First-principles data

Ge4S2SeTe [Pm], sheet, 1 layer; rev-vdW-DF2 (remark: doubtful); ionization potential 4.4 eV
yttrium orthoaluminate (YAlO$_{3}$) [R$\bar{3}$c], (11$\bar{2}$0) surface, 5.3 Å thick layer; RPBE; theoretical smallest direct gap 4.150 eV
Mo$_{4}$S$_{6}$TeSe, atomically thin sheet; GGA-PBEsol; energy of mixing from Mo2S3Se and Mo2S3Te as such sheets -1.160 meV/atom
NbMo$_{2}$S$_{6}$ [Cm], atomically thin sheet, thickness of 2 layers; PBE+D3(BJ); work function 6.0 eV
Ta$_{3}$TiC$_{4}$ [Pm$\bar{3}$m], neutral Ti antisite on the Ta site (Ti$_\text{Ta}$), 32 atoms per supercell; GGA-PBE; mean outward shift of the defect site's first shell of neighbours -0.013 Å; largest shift of a host atom 0.018 Å
silver arsenate (Ag$_{3}$AsO$_{4}$) [P$\bar{4}$3n]; GGA-PBEsol; density 6.799 g/cm³; mean distance to the nearest neighbour 1.951 Å; lattice constant a 6.091 Å [expt.: density 6.66 g/cm³ (298 K), a = 6.132 Å (H2_1, 90 K, diffraction)]
Cd$_{3}$Mg$_{2}$ZnTe$_{6}$ [P31m]; SevenNet-l3i5 (machine-learned potential); volume 35 Å³ per atom
In$_{6}$Ga$_{6}$TeS$_{2}$Se$_{9}$ [P31m], Bi replacing Se (Bi$_\text{Se}$) (site 1 of 4), site fraction 1/9; PBE+D3(BJ); lattice constant a 6.708 Å; lattice constant c 17.04 Å; mean distance from the doped site to its 3 nearest neighbours 2.911 Å; change in volume per atom 1.987 %